First-principles data

Within revTPSS, an isolated sheet of GeSe (+1.5% uniaxial strain along the shortest lattice vector) is found to have an electron band mass of 0.18 m_e.
2H-CSi (wurtzite-type initial configuration) was studied in GGA-PBEsol, where its total energy with respect to the P63mc structure (form 1) equals 3.89 meV atom⁻¹.
ordered Ti0.25Zr0.75O2 (I4/mmm) (pressurized to 2 GPa) was studied in HSE, where its calculated energy gap equals 3.3 eV.
Within r²SCAN, HfMnO3 (Pnma) is found to have a maximum atom-resolved spin moment of 4.530 μB.
Within r²SCAN, ordered Mg0.375Cd0.375Zn0.25O (Pmm2) ((001) plane strained biaxially by -1.5%) is found to have a hole eff. mass (directional harmonic avg.) of 1.916 m_e, a strain energy of 4.553 meV atom⁻¹ and a mean in-plane stress (negative in compression) of -4.373 GPa.
ordered Mg0.5Zn0.5Se (P3m1) was studied in LDA (VWN), where its electron band mass equals 0.11 m_e.
Within LDA, HfZn2Al (P4/mmm) is found to have a ΔH_f of -0.4 eV per atom.
C5Ta3W2 (I4/mmm) (pressurized to 6 GPa) was studied in GGA-PBE, where its average DOS within approximately ±0.2 eV of the Fermi level equals 0.340 states/eV per atom.
FeH6MgSn2 (Amm2) was studied in GGA-PBE, where its ΔH_f equals 0.3 eV per atom.
BiSb (R3m) was studied in LDA, where its Hill-averaged shear modulus G_H equals 23.75 GPa, its aggregate Young's modulus Y (VRH) equals 59.94 GPa and its ΔE relative to P21/m equals -10.21 meV atom⁻¹.
Within PBEsol+D3(BJ), Sb2Se3 (Pnma) is found to have a hole eff. mass (directional harmonic avg.) of 0.413 m_e.
AlRh (Pm-3m) (same cell size and shape as RhIn) was studied in GGA-PBE, where its average nearest-neighbor distance equals 2.804 angstrom and its average distance from the Al site to its 8 nearest neighbors equals 2.804 angstrom.
Within HSE06@PBE, Br3Cl3Cs3KRb2 (Cmm2) is found to have a calculated E_g^dir of 5.425 eV.
As measured, InSe (phase not stated) has a band gap of 1.26 eV (bulk). InSe (I4/mcm) was studied in revTPSS, where its calculated energy gap equals 0.0 eV.
Within GGA-PBE, O10P4SbTa (Pc) ((010) plane strained biaxially by -1.5%) is found to have a distance from oxygen to the furthest atom in its first coordination sphere of 2.074 angstrom and a (010) out-of-plane strain of 1.716 %.
Within LDA, AlAs3In5P3 (P3m1) (+3.6% shear, axes [11-20] and [1-100]) (remark: doubtful: the gap is so narrow that the bands may be crossed or inverted) is found to have a calculated E_g^dir of 0.074 eV.
InN5Sc3Y (Cm) (+2% biaxial strain in (010), no Poisson relaxation) was studied in GGA-PBEsol (remark: doubtful), where its strain energy equals 13.00 meV atom⁻¹.
GaInO4Zn (R3m) ((0001) plane strained biaxially by +1%) was studied in PET-OMAD-S (machine-learned potential), where its atomic volume equals 12 Å3/atom.
Within r²SCAN, AlO6Pb2Ta (P4/mmm) ((001) plane strained biaxially by +1%) is found to have an electron band mass of 0.45 m_e.
MnPb2Sr (P4/nmm) was studied in GGA-PBEsol, where its average DOS within approximately ±0.2 eV of the Fermi level equals 0.718 states/eV per atom and its maximum atom-resolved spin moment equals 3.554 μB.
In the lab, CdS (P63mc) shows a = 4.136, c = 6.713 Å (hexagonal) and a density of 4.82 g/cm³ (hexagonal, 298 K). Within r²SCAN, greenockite (CdS) is found to have a unit-cell parameter a of 4.168 angstrom, a unit-cell parameter c of 6.773 angstrom, a mass per unit volume of 4.709 g/cm^3 and an average nearest-neighbor distance of 2.547 angstrom.
ordered In0.5Ga0.5As0.5Sb0.5 (P3m1) was studied in PET-OMat-S (machine-learned potential) (remark: without LO-TO splitting), where its highest Γ-point phonon frequency equals 225 1/cm.
Within r²SCAN, CsV3NbO9 (Pmn21) is found to have a maximum atom-resolved spin moment of 1.100 μB.
Within PBE+rVV10L, S6Sn2Ti (P-3m1) is found to have a ΔH_f of -0.7 eV per atom.